Calculated properties

TiNi2Al5 in P2/m, #10, substitutional In on the Al site (In(Al)) (site 3 of 4), substitution level 1/20 | BEEF-vdW | average DOS within approximately ±0.4 eV of the Fermi level: 0.617 states/eV per atom
PdNiTe in Pnma, (010) surface, 7.5 Å film | TM | average DOS within approximately ±0.2 eV of the Fermi level: 0.729 states/eV per atom